First-principles data

Li$_{8}$TiO$_{6}$ (P6$_{3}$cm), (0001) face; r²SCAN; E$_{surf}$ 0.67 J/m²